Computed values

crystal, symmetry, method, N(E_F) [per eV per atom]
VTi7N8, #225, r²SCAN, 0.36
CaBa2AsO6, #225, r²SCAN, 0.52